Computed values

LAK predicts that tetragonal Hf₃Ag in P4/mmm, tetragonal (remark: doubtful) has a mean Fermi velocity of 2.480 10⁵ m/s.

HSE06 gives tetragonal CaYPt₂ in P4/mmm, tetragonal (+0.75% strain applied along the [001] axis) (remark: doubtful) a mean Fermi velocity of 6.591 10⁵ m/s.

AM05 predicts that cubic MgIn₃ in Pm3̄m, cubic (remark: doubtful) has a mean Fermi velocity of 12.48 10⁵ m/s.

r2SCAN+SOC gives hexagonal hafnium monosilicide (HfSi) in P6₃/mmc, hexagonal (remark: doubtful) a mean Fermi velocity of 5.005 10⁵ m/s.

PBEsol gives PtAg3 in Pm-3m a mean Fermi velocity of 8.173 10⁵ m/s.

r2SCAN+rVV10 predicts that rhombohedral Ba₂CoGa in R3m, rhombohedral (+0.5% strain applied along the [112̄0] axis) (remark: doubtful) has a mean Fermi velocity of 1.953 10⁵ m/s.

MS2 gives CaZn2In in P4/mmm (remark: doubtful) a mean Fermi velocity of 8.420 10⁵ m/s.

r2SCAN+D4 gives rhombohedral lanthanum dibromide (LaBr₂) in R3m, rhombohedral (ε_biax = -1.2% in the (0001) plane) a mean Fermi velocity of 1.115 10⁵ m/s, an energy relative to the unstrained cell of 1.687 meV/atom and a mean in-plane stress, positive in tension of -0.697 GPa.

HSE06 gives HfGe in Cmcm (remark: doubtful) a mean Fermi velocity of 4.894 10⁵ m/s.

rSCAN predicts that tetragonal MgAg₂Sn in P4/mmm, tetragonal (remark: doubtful) has a mean Fermi velocity of 10.57 10⁵ m/s.

PBEsol predicts that AuCu I (-1.6% strain applied along the [001] axis) (remark: doubtful) has a mean Fermi velocity of 9.364 10⁵ m/s.

PBEsol predicts that Cu3Au-type Ni₃Mn (using the Ni₃Pd cell parameters) (remark: doubtful) has a mean Fermi velocity of 2.272 10⁵ m/s.

LDA (VWN) gives hexagonal Ca₃Mg in P6̄m2, hexagonal (remark: doubtful) a mean Fermi velocity of 2.618 10⁵ m/s.

r2SCAN predicts that orthorhombic SrPtBi₂ in Cmmm, orthorhombic (remark: doubtful) has a mean Fermi velocity of 5.073 10⁵ m/s.

MS-PBEl gives GaAg3 in P-6m2 (on the lattice of AuAg3) (remark: doubtful) a mean Fermi velocity of 11.43 10⁵ m/s.

OFR2 predicts that tetragonal Ni₂CuGa in P4/mmm, tetragonal (under +6.75% shear between [110] and [001]) (remark: doubtful) has a mean Fermi velocity of 3.767 10⁵ m/s.

r2SCAN+rVV10 predicts that B2 MnPd (ε_biax = -2% in the (110) plane) (remark: not the ground state; doubtful) has a mean Fermi velocity of 6.001 10⁵ m/s.

LDA predicts that B2 iron monosilicide (ε_biax = +1% in the (110) plane) (remark: doubtful) has a mean Fermi velocity of 1.723 10⁵ m/s.

BEEF-vdW predicts that tetragonal ScNb₂Si in P4/mmm, tetragonal (remark: doubtful) has a mean Fermi velocity of 2.877 10⁵ m/s.

LDA gives WAgGa2 in P4/mmm (remark: doubtful) a mean Fermi velocity of 6.260 10⁵ m/s.

HSE06 predicts that cubic Hf₂NiIr in Fm3̄m, cubic (remark: doubtful) has a mean Fermi velocity of 5.103 10⁵ m/s.

rSCAN predicts that monoclinic ordered W₀.₅Mo₀.₅Ni in Pm, monoclinic (remark: doubtful) has a mean Fermi velocity of 3.297 10⁵ m/s.

PBEsol predicts that monoclinic ordered PtGe₀.₅Si₀.₅ in Cm, monoclinic (remark: doubtful) has a mean Fermi velocity of 10.49 10⁵ m/s.

LDA gives AuCu2In in P4/mmm (remark: doubtful) a mean Fermi velocity of 11.23 10⁵ m/s.

HISS predicts that Ag2AlSn in P4/mmm (remark: doubtful) has a mean Fermi velocity of 12.51 10⁵ m/s.

HSE12s predicts that orthorhombic ZrPb in Cmcm, orthorhombic (remark: doubtful) has a mean Fermi velocity of 3.654 10⁵ m/s.

HSE06 gives hexagonal CdGa in P6̄m2, hexagonal (remark: doubtful) a mean Fermi velocity of 13.31 10⁵ m/s.

rev-vdW-DF2 predicts that tetragonal Y₂CuNi in P4/mmm, tetragonal (remark: doubtful) has a mean Fermi velocity of 5.002 10⁵ m/s.

TM gives MgAg2Zn in P4/mmm (remark: doubtful) a mean Fermi velocity of 12.55 10⁵ m/s.

AM05 predicts that omega-phase titanium has a mean Fermi velocity of 2.238 10⁵ m/s.

r2SCAN+SOC predicts that AgCuIn2 in Amm2 (remark: doubtful) has a mean Fermi velocity of 11.94 10⁵ m/s.

HSE06 predicts that MgScSi2 in P4/mmm (on the lattice of MgScGe2) (remark: doubtful) has a mean Fermi velocity of 7.078 10⁵ m/s.